Computed values

## orthorhombic TlFeMo₂O₈ (space group Pnma)
r²SCAN+U results
bulk modulus: 28 GPa

## hexagonal Hf₅Ge₃N (space group P6₃/mcm)
r²SCAN results
bulk modulus: 165 GPa

## monoclinic Ba₂SiTe₄ (space group P2₁/m)
r²SCAN results
bulk modulus: 23 GPa

## Ti6ON2 (space group Pnnm)
r²SCAN results
bulk modulus: 205 GPa

## LiBa2Ag3Bi4 (space group P4mm)
r²SCAN results
bulk modulus: 42 GPa

## orthorhombic K₂SrCdSb₂ (space group Pmc2₁)
r²SCAN results
bulk modulus: 25 GPa

## orthorhombic NbCuGe (space group Pnma)
r²SCAN results
bulk modulus: 177 GPa

## Lu3Co2Ge7 (space group Cmmm)
r²SCAN results
bulk modulus: 108 GPa

## orthorhombic AuV₂S₄ (space group Imm2)
r²SCAN results
bulk modulus: 59 GPa

## monoclinic Ba₂Ag₂ThSe₅ (space group C2/m)
r²SCAN+rVV10 results
bulk modulus: 45 GPa

## cubic Sc₃Ga₅O₁₂ (space group Ia-3d)
r²SCAN results
bulk modulus: 181 GPa

## orthorhombic MnFe₄ (space group Fmmm)
r²SCAN results
bulk modulus: 110 GPa

## orthorhombic Mo₂TeSe₃ (space group Pbcm)
r²SCAN+rVV10 results
bulk modulus: 45 GPa

## tetragonal SrHg₂In₂ (space group I4/mmm)
r²SCAN+rVV10 results
bulk modulus: 51 GPa

## orthorhombic MgV₃O₇ (space group Pnma)
r²SCAN+U results
bulk modulus: 80 GPa

## cubic SrVO₃ (space group Pm-3m)
r²SCAN+U results
bulk modulus: 194 GPa